Calculated properties

With r²SCAN+rVV10, we obtain for ordered YSb₀.₇₅As₀.₂₅ in Cmmm a formation energy from the elements of -1.49 eV atom⁻¹.

With r2SCAN, we obtain for LiGd₂Ru in Fm-3m a bare intraband plasma frequency ħω_p of 3.91 eV, a lowest plasmon energy of 10.68 eV, a solar energy absorption of an opaque layer of 47 %, a light transmittance τ_v of a 10 nm layer of 29 % and an average interband ε₂ between 800 and 2500 nm of 27.

Calculations on CrMnCuAu in I-4m2 with r2SCAN yield a 5d-projected electron count per Au site in the occupied bands of 9.6 and a band center ε_5d − E_F of occupied Au states of -5.51 eV.

With r2SCAN, we obtain for YTa₄C₄ in I4/m a 4d-projected electron count per Y site in the occupied bands of 2.2, a 5d-projected electron count per Ta site in the occupied bands of 3.7, a 2p-projected electron count per C site in the occupied bands of 3.3 and a band center ε_2p − E_F of occupied C states of -4.69 eV.

With r2SCAN, we obtain for NiAlSi in Pnma an unsigned quadrupole coupling constant (QCC) of Al of 1.81 MHz, a maximum aluminum nuclear quadrupole resonance (NQR) frequency of 0.481 MHz, an electric field gradient V_zz at Si of -1.00 ×10²¹ V/m² and an EFG asymmetry (Si) of 0.54.

Calculations on Cr₄OF₁₁ in C2 with r²SCAN+U yield a stiffness coefficient c11 of 161 GPa, a stiffness coefficient c12 of 18.9 GPa, a stiffness coefficient c13 of 45.9 GPa, a stiffness coefficient c22 of 100 GPa, a stiffness coefficient c23 of 13.7 GPa and a stiffness coefficient c33 of 79.1 GPa.

Calculations on CaLaCo in Cmcm with r2SCAN yield an electronic DOS at the Fermi energy of 0.73 per eV per atom.

With r²SCAN+rVV10 shifted to the HSE06 gap, we obtain for CsZnAs in P-6m2 a computed excess of the optical onset over the energy gap of 0.10 eV, a direct absorption edge (α = 10 μm⁻¹) of 2.32 eV, a direct-transition absorption coefficient α(589 nm) of 8.8 per μm and a maximum theoretical PV efficiency for a 0.5-micrometer-thick absorber (direct absorption only) of 29.4 %.

With r2SCAN, we obtain for Hf₂ZrAl₂ in P4/mbm an electronic DOS at the Fermi energy of 0.92 per eV per atom.

With r2SCAN, we obtain for Rh₅CuIn₆ in P2/m a 4d-projected electron count per Rh site in the occupied bands of 8.5, a band center ε_4d − E_F of occupied Rh states of -2.48 eV, a 3d-projected electron count per Cu site in the occupied bands of 9.8, a band center ε_3d − E_F of occupied Cu states of -3.45 eV, a 5s-projected electron count per In site in the occupied bands of 1.0 and a band center ε_5s − E_F of occupied In states of -6.95 eV.

With r²SCAN+U, we obtain for ordered Sr₃.₅Ca₀.₅MnFe₃O₁₂ in Amm2 a volume per atom of 11.3 Å3/atom.

With r2SCAN, we obtain for LaMg₃Pd in P2₁/m an absorption cross section per unit volume of a small sphere in water from 400 to 700 nm of 22 μm²/μm³ and an absorption cross section per unit volume of a small sphere in water from 700 to 1350 nm of 4.3 μm²/μm³.

With r2SCAN, we obtain for BaNi8P4 in I4/m a formation energy from the elements of -0.67 eV atom⁻¹.

Calculations on Hg₃ZrSe₂Cl₆ in P2₁/c with r²SCAN+rVV10 yield a m_e* of 1.20 m0.

Calculations on Ba₄Nb₂O₉ in P6₃/m with r²SCAN shifted to the HSE06 gap yield a n(0) of 1.95, an optical dielectric constant of 3.78, a 589 nm refractive index of 1.98, a double refraction at long wavelengths of 0.071, a birefringence (λ = 589 nm) of 0.078 and a V-number of 35.

Calculations on Ta₃CSe₃ in R-3 with r²SCAN+rVV10 yield an imaginary part of the interband dielectric function at 3 eV of 12 and an imaginary part of the interband dielectric function at 5 eV of 9.5.

With r2SCAN, we obtain for Ca3Ag2Ga7 in R-3m a bare plasma frequency ω_pl of 5.47 eV, a root-mean-square Fermi velocity of 7.91 ×10⁵ m/s, a λ × ρ_0 of 13.9 ×10⁻¹⁶ Ω m², a min. plasma freq. of 4.15 eV, a highest plasma frequency ω_p in any direction of 6.02 eV and a best-axis ρλ of 11.9 ×10⁻¹⁶ Ω m².

Calculations on SrAu3Sb in Cmcm with r²SCAN+rVV10 yield an absorption cross section per unit volume of a small sphere in water from 400 to 700 nm of 24 μm²/μm³ and an absorption cross section per unit volume of a small sphere in water from 700 to 1350 nm of 4.5 μm²/μm³.

With r²SCAN+U, we obtain for FeMoSbO6 in P42nm a K_0 of 203 GPa.

Calculations on CrTiTaO₆ in P4₂nm with r²SCAN+U yield a splitting between the top valence band and the next same-spin band of 0.00 eV.

With r²SCAN+rVV10 shifted to the HSE06 gap, we obtain for TlCuScCl6 in C2 a computed excess of the optical onset over the energy gap of 0.07 eV, a direct absorption edge (α = 10 μm⁻¹) of 2.42 eV, a direct-transition absorption coefficient α(589 nm) of 0.00 per μm and a maximum theoretical PV efficiency for a 0.5-micrometer-thick absorber (direct absorption only) of 14.0 %.

Calculations on Sr₂ZrTaO₆ in C2/m with r2SCAN yield a 4d-projected electron count per Zr site in the occupied bands of 2.1, a band center ε_4d − E_F of occupied Zr states of -6.34 eV, a 5d-projected electron count per Ta site in the occupied bands of 2.6, a band center ε_5d − E_F of occupied Ta states of -6.80 eV, a 2p-projected electron count per O site in the occupied bands of 5.1 and a band center ε_2p − E_F of occupied O states of -6.45 eV.

Calculations on Rb₂TbBiSe₄ in P2/m with r²SCAN+rVV10 yield a m_e* of 0.37 m0.

Calculations on Mn2Pd8Te in C2/m with r2SCAN yield a shear modulus μ of 41.5 GPa, a tensile modulus of 114 GPa, a Poisson's ratio of 0.37, a D_calc of 10.6 g cm⁻³, an incompressibility K of 149 GPa and a universal anisotropy index A^U of 1.5.

Calculations on Sr₂PtSbN in P4/mmm with r²SCAN+rVV10 yield a K_0 of 71 GPa.

With r2SCAN, we obtain for Zr₅NiSb₃ in P6₃/mcm a shear modulus μ of 68.0 GPa, a tensile modulus of 172 GPa, a Poisson's ratio of 0.27, a D_calc of 7.86 g cm⁻³, an incompressibility K of 124 GPa and a universal anisotropy index A^U of 0.11.

Calculations on LaRh₃As in I4mm with r2SCAN yield an imaginary part of the interband dielectric function at 0.5 eV of 54, an imaginary part of the interband dielectric function at 0.75 eV of 51, an imaginary part of the interband dielectric function at 1 eV of 34, an imaginary part of the interband dielectric function at 1.25 eV of 44, an imaginary part of the interband dielectric function at 1.5 eV of 32 and an imaginary part of the interband dielectric function at 2 eV of 21.

Calculations on In₁₂Sn₃Bi in P4/mmm with r2SCAN yield a bare intraband plasma frequency ħω_p of 7.92 eV, an unscreened plasma energy (minimum over polarisation directions) of 6.38 eV, a lowest plasmon energy of 11.49 eV, a plasmonic FOM (−Re ε/Im ε) at 633 nm of 1.5, a solar energy absorption of an opaque layer of 14 % and a light transmittance τ_v of a 10 nm layer of 13 %.

With r2SCAN, we obtain for K₂NaYF₆ in Fm-3m a minimum yttrium–fluorine bond distance d_min of 2.15 Å, a minimum sodium–fluorine bond distance d_min of 2.21 Å and a minimum potassium–fluorine bond distance d_min of 3.09 Å.

With r²SCAN+rVV10, we obtain for C₄H₂KN₅O₆ in P2₁/c an average partial charge on potassium by Bader partitioning of 0.90 e, an average partial charge on carbon by Bader partitioning of 0.60 e, an average partial charge on oxygen by Bader partitioning of -0.54 e, an average partial charge on nitrogen by Bader partitioning of -0.15 e and an average partial charge on hydrogen by Bader partitioning of 0.36 e.

Calculations on AgPdSnS₄ in Imma with r2SCAN yield a volume per atom of 20.8 Å3/atom.

With r²SCAN+rVV10, we obtain for C₁₈H₈Cl₂CuI₂N₂O₂ in P2₁/c a 2p-projected electron count per C site in the occupied bands of 2.5, a mean energy of the filled carbon 2p states measured from the valence band edge of -5.70 eV, a 2p-projected electron count per O site in the occupied bands of 4.7, a mean energy of the filled oxygen 2p states measured from the valence band edge of -4.18 eV, a 5p-projected electron count per I site in the occupied bands of 4.9 and a mean energy of the filled iodine 5p states measured from the valence band edge of -2.27 eV.